Computed values

AM05 predicts that a Bi-on-Sn substitution (site 2 of 2) in tetragonal MgSn3 (I4/mmm, no. 139) (1 in 24) (remark: doubtful: it includes the strain energy of another functional's geometry) has a substitution energy of 0.16 eV.